DFT results

r²SCAN+rVV10 with HSE06 band edges run on Sm(0001)/RbO(011) interface (remark: this method failed a lab check: a barrier's change between two metals on one substrate; 4f levels left out) finished: Schottky barrier to the conduction band = 2.63 eV, Schottky barrier to the valence band = 0.86 eV